Simulation summary

When Al7Au3La (R-3c, #167) is calculated with r²SCAN, the ħω_p is 3.44 eV, the √⟨v_F²⟩ is 6.66 ×10⁵ m/s, the figure of merit ρ_0λ is 28.9 ×10⁻¹⁶ Ω m², the min. plasma freq. is 2.07 eV, the highest plasma frequency ω_p in any direction is 3.95 eV and the ρ_0λ along the best axis is 22.5 ×10⁻¹⁶ Ω m².

We ran r²SCAN on PtGeSi (P2_1/c, #14) and found that its ħω_p is 5.03 eV, its √⟨v_F²⟩ is 6.83 ×10⁵ m/s, its figure of merit ρ_0λ is 14.3 ×10⁻¹⁶ Ω m², its min. plasma freq. is 3.84 eV, its highest plasma frequency ω_p in any direction is 6.27 eV and its ρ_0λ along the best axis is 10.0 ×10⁻¹⁶ Ω m².

We ran r²SCAN on InPd12Zr3 (P4/mmm, #123) and found that its ħω_p is 2.61 eV, its √⟨v_F²⟩ is 5.14 ×10⁵ m/s, its figure of merit ρ_0λ is 40.9 ×10⁻¹⁶ Ω m², its min. plasma freq. is 2.13 eV, its highest plasma frequency ω_p in any direction is 2.82 eV and its ρ_0λ along the best axis is 34.3 ×10⁻¹⁶ Ω m².

When Rh3MgGe7 (R-3c, #167) is calculated with r²SCAN, the ħω_p is 2.81 eV, the √⟨v_F²⟩ is 4.74 ×10⁵ m/s, the figure of merit ρ_0λ is 30.8 ×10⁻¹⁶ Ω m², the min. plasma freq. is 2.06 eV, the highest plasma frequency ω_p in any direction is 3.12 eV and the ρ_0λ along the best axis is 25.7 ×10⁻¹⁶ Ω m².

When GaPdLaCa (F-43m, #216) is calculated with r²SCAN, the ħω_p is 4.22 eV, the √⟨v_F²⟩ is 4.69 ×10⁵ m/s and the figure of merit ρ_0λ is 14.2 ×10⁻¹⁶ Ω m².

We ran r²SCAN on InAgCa (P-62m, #189) and found that its ħω_p is 4.73 eV, its √⟨v_F²⟩ is 6.35 ×10⁵ m/s, its figure of merit ρ_0λ is 15.4 ×10⁻¹⁶ Ω m², its min. plasma freq. is 4.22 eV, its highest plasma frequency ω_p in any direction is 5.60 eV and its ρ_0λ along the best axis is 11.4 ×10⁻¹⁶ Ω m².

We ran r²SCAN on Ru2TaZrSi2 (Pm, #6) and found that its ħω_p is 3.21 eV, its √⟨v_F²⟩ is 3.63 ×10⁵ m/s, its figure of merit ρ_0λ is 19.2 ×10⁻¹⁶ Ω m², its min. plasma freq. is 1.64 eV, its highest plasma frequency ω_p in any direction is 5.02 eV and its ρ_0λ along the best axis is 8.66 ×10⁻¹⁶ Ω m².

When SnZnBa (P6_3/mmc, #194) is calculated with r²SCAN, the ħω_p is 1.54 eV, the √⟨v_F²⟩ is 3.65 ×10⁵ m/s, the figure of merit ρ_0λ is 88.5 ×10⁻¹⁶ Ω m², the min. plasma freq. is 0.81 eV, the highest plasma frequency ω_p in any direction is 1.80 eV and the ρ_0λ along the best axis is 69.2 ×10⁻¹⁶ Ω m².

We ran r²SCAN on BiIn5Mg6 (Immm, #71) and found that its ħω_p is 7.51 eV, its √⟨v_F²⟩ is 11.7 ×10⁵ m/s, its figure of merit ρ_0λ is 10.7 ×10⁻¹⁶ Ω m², its min. plasma freq. is 6.93 eV, its highest plasma frequency ω_p in any direction is 7.96 eV and its ρ_0λ along the best axis is 9.70 ×10⁻¹⁶ Ω m².

When Mo2CrIr5 (Amm2) is calculated with r²SCAN, the ħω_p is 3.66 eV, the √⟨v_F²⟩ is 3.38 ×10⁵ m/s, the figure of merit ρ_0λ is 14.4 ×10⁻¹⁶ Ω m², the min. plasma freq. is 2.52 eV, the highest plasma frequency ω_p in any direction is 4.11 eV and the ρ_0λ along the best axis is 11.4 ×10⁻¹⁶ Ω m².

When NpLa3Ba2N6 (C2/m, #12) is calculated with r²SCAN, the ħω_p is 1.63 eV, the √⟨v_F²⟩ is 2.18 ×10⁵ m/s, the figure of merit ρ_0λ is 45.4 ×10⁻¹⁶ Ω m², the min. plasma freq. is 1.06 eV, the highest plasma frequency ω_p in any direction is 2.06 eV and the ρ_0λ along the best axis is 30.7 ×10⁻¹⁶ Ω m².

When ZrCoNi4 (F-43m) is calculated with r²SCAN, the ħω_p is 3.43 eV, the √⟨v_F²⟩ is 3.03 ×10⁵ m/s, the figure of merit ρ_0λ is 13.6 ×10⁻¹⁶ Ω m² and the spin polarization of the current is -25 %.

When NiSbO4 (I41md) is calculated with r²SCAN+U, the ħω_p is 0.33 eV, the √⟨v_F²⟩ is 1.36 ×10⁵ m/s, the figure of merit ρ_0λ is 800 ×10⁻¹⁶ Ω m², the min. plasma freq. is 0.22 eV, the highest plasma frequency ω_p in any direction is 0.37 eV and the ρ_0λ along the best axis is 671 ×10⁻¹⁶ Ω m².

We ran r²SCAN on GaMg (C2/m, #12) and found that its ħω_p is 7.58 eV, its √⟨v_F²⟩ is 11.3 ×10⁵ m/s, its figure of merit ρ_0λ is 10.3 ×10⁻¹⁶ Ω m², its min. plasma freq. is 6.80 eV, its highest plasma frequency ω_p in any direction is 8.36 eV and its ρ_0λ along the best axis is 8.88 ×10⁻¹⁶ Ω m².

When FeW2B2 (Immm, #71) is calculated with r²SCAN, the ħω_p is 3.36 eV, the √⟨v_F²⟩ is 3.29 ×10⁵ m/s, the figure of merit ρ_0λ is 15.7 ×10⁻¹⁶ Ω m², the min. plasma freq. is 3.02 eV, the highest plasma frequency ω_p in any direction is 3.73 eV and the ρ_0λ along the best axis is 13.5 ×10⁻¹⁶ Ω m².

When VPd4Au (Pmmm) is calculated with r²SCAN, the ħω_p is 3.29 eV, the √⟨v_F²⟩ is 3.28 ×10⁵ m/s, the figure of merit ρ_0λ is 16.6 ×10⁻¹⁶ Ω m², the min. plasma freq. is 2.78 eV, the highest plasma frequency ω_p in any direction is 4.10 eV and the ρ_0λ along the best axis is 12.6 ×10⁻¹⁶ Ω m².

We ran r²SCAN on Cu5Ni (C2/m, #12) and found that its ħω_p is 6.75 eV, its √⟨v_F²⟩ is 7.01 ×10⁵ m/s, its figure of merit ρ_0λ is 7.77 ×10⁻¹⁶ Ω m², its min. plasma freq. is 6.66 eV, its highest plasma frequency ω_p in any direction is 6.79 eV and its ρ_0λ along the best axis is 7.63 ×10⁻¹⁶ Ω m².

When NbMn4Ga (F-43m) is calculated with r²SCAN, the ħω_p is 2.48 eV, the √⟨v_F²⟩ is 1.99 ×10⁵ m/s and the figure of merit ρ_0λ is 17.4 ×10⁻¹⁶ Ω m².

We ran r²SCAN on AlMn5Ta2B2 (P4/mbm, #127) and found that its ħω_p is 2.83 eV, its √⟨v_F²⟩ is 3.05 ×10⁵ m/s, its figure of merit ρ_0λ is 22.0 ×10⁻¹⁶ Ω m², its min. plasma freq. is 1.94 eV, its highest plasma frequency ω_p in any direction is 4.07 eV and its ρ_0λ along the best axis is 12.3 ×10⁻¹⁶ Ω m².

When Sn5Ir3Ca2 (Cmc2_1, #36) is calculated with r²SCAN, the ħω_p is 3.44 eV, the √⟨v_F²⟩ is 4.32 ×10⁵ m/s, the figure of merit ρ_0λ is 19.4 ×10⁻¹⁶ Ω m², the min. plasma freq. is 2.15 eV, the highest plasma frequency ω_p in any direction is 4.94 eV and the ρ_0λ along the best axis is 9.76 ×10⁻¹⁶ Ω m².

When U3Ce2O10 (P-1, #2) is calculated with r²SCAN+U, the ħω_p is 0.21 eV, the √⟨v_F²⟩ is 0.27 ×10⁵ m/s, the figure of merit ρ_0λ is 326 ×10⁻¹⁶ Ω m², the min. plasma freq. is 0.13 eV, the highest plasma frequency ω_p in any direction is 0.28 eV and the ρ_0λ along the best axis is 199 ×10⁻¹⁶ Ω m².

When NiPd6Pt2 (C2/m) is calculated with r²SCAN, the ħω_p is 4.72 eV, the √⟨v_F²⟩ is 3.22 ×10⁵ m/s, the figure of merit ρ_0λ is 9.23 ×10⁻¹⁶ Ω m², the min. plasma freq. is 4.35 eV, the highest plasma frequency ω_p in any direction is 5.00 eV and the ρ_0λ along the best axis is 8.61 ×10⁻¹⁶ Ω m².

We ran r²SCAN on MoVP (Pnma, #62) and found that its ħω_p is 3.75 eV, its √⟨v_F²⟩ is 2.93 ×10⁵ m/s, its figure of merit ρ_0λ is 11.2 ×10⁻¹⁶ Ω m², its min. plasma freq. is 3.18 eV, its highest plasma frequency ω_p in any direction is 4.48 eV and its ρ_0λ along the best axis is 8.01 ×10⁻¹⁶ Ω m².

When La2AlSn2 (Immm) is calculated with r²SCAN, the ħω_p is 3.24 eV, the √⟨v_F²⟩ is 5.62 ×10⁵ m/s, the figure of merit ρ_0λ is 28.4 ×10⁻¹⁶ Ω m², the min. plasma freq. is 2.26 eV, the highest plasma frequency ω_p in any direction is 4.39 eV and the ρ_0λ along the best axis is 17.4 ×10⁻¹⁶ Ω m².